Simulation summary

Within r²SCAN, ordered Sn0.25Si0.75 (P2/m, #10) is found to have a V/N of 23.4 Å³ per atom.
Within r²SCAN, aluminium monotelluride (Fm-3m, #225) is found to have a mass density of 5.152 g/cm^3, an average nearest-neighbor distance of 2.921 Å, a cell parameter a of 5.841 Å and a ⟨d_NN⟩ (Al site, 6-fold coordination) of 2.921 Å.
Within MS2, MgBaPF (P4/nmm, #129) is found to have a calculated direct gap E_g,dir of 2.071 eV.
Ni2CoFe (P4/mmm, #123) (under biaxial strain of +1% in the (001) plane) was studied in PBEsol, where its lowest Γ-point phonon frequency excluding acoustic modes (imaginary reported as negative) equals 201.7 cm-1.
Ba3Sr3As4P2 (P-62m) was studied in rSCAN (remark: doubtful: it includes the strain energy of another functional's geometry), where its enthalpy of formation equals -1.25 eV per atom.
ordered Al0.5Ga0.5P0.5As0.25Sb0.25 (Pmm2, #25) was studied in MN15-L (remark: doubtful), where its directional harmonic mean hole mass ⟨1/m_h*⟩⁻¹ equals 0.359 m_0.
thortveitite-type scandium digermanate (C2/m, #12) (+3% biaxial strain in (100), no Poisson relaxation) was studied in mTASK, where its calculated direct gap E_g,dir equals 5.841 eV.
Nb3C2P (P6_3/mmc, #194) was studied in PET-MAD-S 1.6 (machine-learned potential), where its enthalpy of formation equals -0.82 eV per atom.
Within BEEF-vdW, Al2In2NAs3 (P-4m2, #115) is found to have a calculated bandgap energy of 0.00 eV.
Within GW (G0W0 from r2SCAN), elemental chlorine (P2_1/c, #14) (at 3 GPa) is found to have a calculated bandgap energy of 4.39 eV.
IrBa2O4 (I4/mmm, #139) (under uniaxial strain of -1.5% in the [110] direction) was studied in PBEsol, where its V/N equals 14.9 Å³ per atom.
In the lab, unstrained PdIn (B2, Pm-3m) shows a band gap of 0 eV (a metal, no gap). PdIn (Pm-3m) (-1% biaxial strain in the (111) plane) was studied in TM, where its calculated bandgap energy equals 0.00 eV.
Within PBEsol+DMFT, ordered TaZr0.5Ti0.5N2 (Cmmm, #65) is found to have a maximum dynamically screened moment of a d shell in the paramagnetic state of 0.093 μB, a largest instantaneous d-shell magnetic moment of 1.421 μB and a quasiparticle mass renormalization of 1.055.
Ti2InSb3 (P-4m2) was studied in OFR2, where its V/N equals 21.5 Å³ per atom.
SnCu2Y2 (Cmmm, #65) was studied in r²SCAN, where its Debye temperature from elastic wave velocities equals 268.9 K.
Within LDA, BaCaCu4Si4 (Cmmm) is found to have a DOS within ~0.2 eV of E_F of 0.381 states/eV per atom.
GaCl2I (C2/m, #12) (at 1.5 GPa) was studied in r2SCAN+rVV10, where its V/N equals 29.8 Å³ per atom.
Within rVV10, Zr3Te5Se (R3) (on the lattice of Pt3Te5Se) is found to have a DOS within ~0.2 eV of E_F of 0.379 states/eV per atom.
Within HSE06, MgAgCa2 (Amm2, #38) (remark: without LO-TO splitting) is found to have a highest-frequency Γ mode without LO–TO splitting of 226 cm-1.
Within LDA, ordered GaTe0.75Se0.25 (Pm, #6) (remark: doubtful: the gap is so narrow that the bands may be crossed or inverted) is found to have a calculated bandgap energy of 0.14 eV.
Ba2Ca4Sr3Mg3 (C2/m) was studied in PBEsol, where its DOS within ~0.4 eV of E_F equals 1.127 states/eV per atom, its G_VRH equals 9.93 GPa, its Hill Young's modulus E_H equals 24.70 GPa, its maximum zone-centre vibrational frequency of the computational cell equals 180.3 cm-1, its energy of mixing ΔE_mix (reference states: Ba2SrMg and Ca2SrMg, both in space group P4/mmm) equals 4.704 meV per atom and its Poisson's ratio (Hill) equals 0.244.
Within SG4, SnScMg2 (P4/mmm, #123) (under biaxial strain of +1.2% in the (001) plane) is found to have a calculated bandgap energy of 0.00 eV.
Within r²SCAN, Fr2GeCl4 (I4/mmm, #139) is found to have a cell parameter a of 5.299 Å, a unit cell dimension c of 17.57 Å, a mass density of 4.447 g/cm^3 and an average nearest-neighbor distance of 2.926 Å.
Within PET-MAD-S 1.6 (machine-learned potential), Al2AgS3I (Cm, #8) is found to have a G_VRH of 18.88 GPa, a Hill Young's modulus E_H of 48.94 GPa, a Poisson's ratio (Hill) of 0.296, a polycrystalline longitudinal elastic wave velocity v_l of 4.188 km/s, a polycrystalline transverse sound velocity of 2.254 km/s and a Debye temperature from elastic wave velocities of 257.7 K.
Within r2SCAN+SOC, Ir3Cu3V2 (P-6m2, #187) is found to have a calculated bandgap energy of 0.00 eV.
PS2 (C2/m) was studied in HSE06+D3(BJ), where its calculated direct gap E_g,dir equals 2.086 eV.
Within PET-OMat-S (machine-learned potential), CdAu2SiTe4 (I-4, #82) (remark: without LO-TO splitting) is found to have a highest-frequency Γ mode without LO–TO splitting of 298 cm-1.
Within HSE06, AgSbSn2 (P4/mmm, #123) is found to have an enthalpy of formation of 0.19 eV per atom.
InY2La (Pmm2, #25) was studied in HISS+SOC, where its DOS within ~0.2 eV of E_F equals 0.961 states/eV per atom and its Fermi velocity averaged over the Fermi surface equals 2.809 10⁵ m/s.
Within r²SCAN, TaK2SBr5 (I4mm, #107) is found to have a calculated direct gap E_g,dir of 1.958 eV.
When unstrained SiO2 (phase not stated) is measured, the band gap is 9.0 eV (300 K). SiO2 (P21/c) (-0.75% biaxial strain in the (100) plane) was studied in HSE06, where its calculated bandgap energy equals 7.57 eV.
Within PBEsol, Ba6Te2S3Se (C2, #5) is found to have a polycrystalline transverse sound velocity of 2.119 km/s and a Debye temperature from elastic wave velocities of 213.2 K.